Simulation summary

Crystal; Space group; Functional; Density ρ [g/cm^3]; Energy relative to competing phases [meV per atom]
LiScTe2; P-3m1; r²SCAN+rVV10; 4.97; -53